DFT results

1. hexagonal La2O3 with a bare (0001) surface, surface O atom (bonded to H and 3 La; donating an H bond to O; 0.4 Å above the adsorbate-free surface's top heavy atom) beside reacted HCOOH (split into CHO2 (on La) and H (on O)), coverage 0.83 per nm²: r2SCAN+rVV10 (remark: other products may be lower) d(O–H) 0.97 Å, length of the shortest oxygen–lanthanum bond 2.54 Å, O-La bond length (max) 2.61 Å, H···O distance of the donated hydrogen bond 2.23 Å
2. amorphous In-Ga oxide (In:Ga = 3:1), O atom (bonded to 3 In and 1 Ga; 3.72 Å from the defect) at interstitial H (charge -1; as a hydroxyl; nearest metals Ga at 2.3 Å, In at 2.6 Å, In at 2.8 Å, Ga at 3.0 Å and In at 3.3 Å): LAK on r2SCAN geometries (remark: such values missed their lab check; a learned potential made the glass; the structure isn't a minimum in HSE06; it may ionize in a larger cell; metals trap two of the electrons, and in HSE06 such forms are almost never as stable as charge +1; includes a lasting rearrangement of the glass) ¹⁷O NMR quadrupolar coupling parameter C_Q -4.06 MHz
3. Mn substituting for Si at the coincidence interface of C54 TiSi2(001) with Ti-terminated TiN(111), one solute atom per 1.38 nm², matched at 7:19 surface cells, rotated by 4.2°, TiN strained by -3.1% and -3.6%, with a the shortest axis and c the longest: r2SCAN meta-GGA (remark: not checked against measurements; an idealized interface, with no sites tried inside the TiN; may depend strongly on the coverage; the host has moments that may be an artifact; the interface was relaxed in a higher electronic state; the solute relaxes over 1 Å off that site) segregation energy at the most stable site, relative to a substitutional site in bulk TiSi2 (negative = favorable segregation) -1.28 eV
4. amorphous In-Ga oxide (In:Ga = 1:2), O atom (bonded to 3 Ga at 1.82 to 2.04 Å), defect-free, quenched sample 3: r2SCAN with semicore states (remark: such values missed their lab check; a learned potential made the glass) ¹⁷O NMR quadrupolar coupling parameter C_Q 5.25 MHz